Calculated properties

compound & system & theory & result \\
\hline
gaseous SnF(dmamp) & name: (1-dimethylamino-2-methyl-2-propoxo)fluorotin & ωB97M-V//ωB97X-D3(BJ) & weight of Sn-centered 5p orbitals in the rearranged anion's excess-electron orbital 89 %; weight of O-centered 2p orbitals in the rearranged anion's excess-electron orbital 4 %; RMS radius of the excess-electron orbital in the rearranged anion 2.2 angstrom \\
gaseous SnCp2 & name: bis(cyclopentadienyl)tin & ωB97M-V//ωB97X-D3(BJ) & weight of Sn-centered 5p orbitals in the rearranged anion's excess-electron orbital 89 %; weight of C-centered 2p orbitals in the rearranged anion's excess-electron orbital 9 %; RMS radius of the excess-electron orbital in the rearranged anion 2.2 angstrom \\
gaseous Sn(OAc)2 & name: bis(acetato)tin & ωB97M-V//ωB97X-D3(BJ) & weight of Sn-centered 5p orbitals in the rearranged anion's excess-electron orbital 94 %; RMS radius of the excess-electron orbital in the rearranged anion 2.1 angstrom \\